Computed values

- Mn at the Σ3 (111)[1-10] symmetric tilt grain boundary (coherent twin) in fcc Ir, substituting for Ir, 5.21 solute atoms per nm²: LDA + Landauer transport (remark: the same calculation in r2SCAN missed its lab check on pure metals' clean boundaries; what a magnetic solute adds depends strongly on the functional; may not be converged) segregation-induced change in GB specific resistance 0.179 fΩ m², area-normalized resistance 0.275 fΩ m², R̄ 34.6 %, Landauer G/A 1.258 ×10¹⁵ S/m²
- Si at the Σ = 9 (114)[1-10] symmetric tilt grain boundary in fcc Rh, substituting for Rh, 0.82 solute atoms per nm²: LAK + Landauer transport (remark: the same calculation in r2SCAN missed its lab check on pure metals' clean boundaries; may not be converged) segregation-induced change in GB specific resistance 0.014 fΩ m², area-normalized resistance 0.413 fΩ m², R̄ 49.7 %, Landauer G/A 1.204 ×10¹⁵ S/m²
- Mn substituting for Ni at the Σ7 (321)[-111] symmetric tilt grain boundary in CsCl-type NiAl, 1.09 solute atoms per nm²: r2SCAN + Landauer transport (remark: this method missed its lab check on pure metals' clean boundaries; what a magnetic solute adds depends strongly on the functional; may not be converged) segregation-induced change in GB specific resistance 0.060 fΩ m², area-normalized resistance 0.799 fΩ m², R̄ 45.5 %, Landauer G/A 0.5690 ×10¹⁵ S/m²
- Cl at the Σ5 (210)[001] symmetric tilt grain boundary in bcc W, substituting for W, 1.11 solute atoms per nm²: PBEsol + Landauer transport (remark: the same calculation in r2SCAN missed its lab check on pure metals' clean boundaries; may not be converged) segregation-induced change in GB specific resistance -0.030 fΩ m², area-normalized resistance 1.30 fΩ m², R̄ 54.8 %, Landauer G/A 0.4220 ×10¹⁵ S/m²
- O at the Σ11 (113)[1-10] STGB of Al (fcc), interstitial, 2.52 solute atoms per nm²: LAK + Landauer transport (remark: the same calculation in r2SCAN missed its lab check on pure metals' clean boundaries; may not be converged) segregation-induced change in GB specific resistance 0.090 fΩ m², area-normalized resistance 0.451 fΩ m², R̄ 38.9 %, Landauer G/A 0.8627 ×10¹⁵ S/m²
- Ni substituting for Al at the Σ3 (111)[1-10] symmetric tilt grain boundary in CsCl-type RuAl, 6.49 solute atoms per nm²: r2SCAN + Landauer transport (remark: this method missed its lab check on pure metals' clean boundaries; the functionals differ widely on the added resistance; the functionals differ on the solute's moment; may not be converged) segregation-induced change in GB specific resistance 0.6 fΩ m², area-normalized resistance 2.10 fΩ m², R̄ 74.5 %, Landauer G/A 0.3545 ×10¹⁵ S/m²
- Si at the Σ7 (111) twist grain boundary in fcc Cu, substituting for Cu, 2.58 solute atoms per nm²: r2SCAN + Landauer transport (remark: this method missed its lab check on pure metals' clean boundaries; the solute changed the boundary's structure; may not be converged) segregation-induced change in GB specific resistance 0.066 fΩ m², area-normalized resistance 0.170 fΩ m², R̄ 15.9 %, Landauer G/A 0.9372 ×10¹⁵ S/m²
- Mn_Ni substitutional defect at the (111) twin boundary of MnP-type NiSi, 2.63 solute atoms per nm²: PBEsol + Landauer transport (remark: the same calculation in r2SCAN missed its lab check on pure metals' clean boundaries; what a magnetic solute adds depends strongly on the functional; may not be converged) segregation-induced change in GB specific resistance 0.28 fΩ m², area-normalized resistance 1.75 fΩ m², R̄ 52.1 %, Landauer G/A 0.2975 ×10¹⁵ S/m²